Formula & Space group & Case & Method & Remark & Result \\
\hline
Li$_2$MnF$_4$ & #65 & $\mathrm{Vac_{F}}$[0] (4-fold site), 28-atom cell & DFT (PBEsol) & - & net magnetic moment of the simulation cell (spin only) 19 μB; largest local magnetic moment (spin contribution) 4.543 μB \\
ordered In$_{0.8}$Ga$_{0.2}$As & #160 & $\mathrm{Se_{As}}$ (site 3 of 5), 1 in 20 & PET-OMat-S (machine-learned potential) & - & substitution energy -0.39 eV \\
Hf$_3$S$_2$Se$_2$Te$_2$ & #12 & ultrathin sheet, 1 layer & rev-vdW-DF2 & - & ionization potential (IP) 5.06 eV \\
Tl$_3$InGa$_2$C$_3$ & #189 & (10$\bar{1}$0) slab, 10.7 Å film & DFT (PBEsol) & - & γ$_{surf}$ 1.06 J/m^2 \\
Zr$_3$SnS$_8$ & #164 & ultrathin sheet, 1 layer & PET-MAD-S 1.6 (machine-learned potential) & doubtful: it includes the strain energy of another functional's geometry & heat of formation -1.46 eV atom⁻¹ \\
Sc$_2$VN$_3$ & #164 & (10$\bar{1}$0) slab, 7.9 Å film & RPBE & doubtful: it includes the strain energy of another functional's geometry & γ$_{surf}$ 2.25 J/m^2 \\
ZrSeTe & #156 & $\mathrm{Se_{i}}$[0], 27-atom cell & PBE+D3(BJ) & - & maximum atomic displacement in the host lattice 0.454 Å \\
indium(II) selenide & #160 & ultrathin sheet, 1 layer & PBE+D3 & doubtful: it includes the strain energy of another functional's geometry & heat of formation -0.49 eV atom⁻¹ \\
ordered ZnS$_{0.4}$Te$_{0.6}$ & #160 & (11$\bar{2}$0) slab, 8.2 Å film & DFT (LDA) & - & ionization potential (IP) 5.51 eV \\
Bi$_7$Si & #221 & - & DFT (r2SCAN) & - & heat of formation 0.26 eV atom⁻¹ \\
Ni3In2Bi2 & C2/m & (001) surface, 10.2 Å film & MACE-MPA-0 (machine-learned potential) & - & γ$_{surf}$ 0.55 J/m^2 \\
ordered Sn$_{0.375}$Si$_{0.625}$ & #6 & - & DFT (PBE) & doubtful: the gap is so narrow that the bands may be inverted & m$_h$* (harmonic average over directions) 0.113 m0 \\